ωB97X-D3(BJ) gives gaseous CFCl2I⁻ (doublet, anion of: dichlorofluoroiodomethane) a F-C-I bond angle of 106 degrees.